Calculated properties

At the DFT-LDA level, monoclinic ordered WS1.25Se0.75 in Pm (remark: doubtful: it includes the strain energy of another functional's geometry) shows an E_form of -0.87 eV per atom.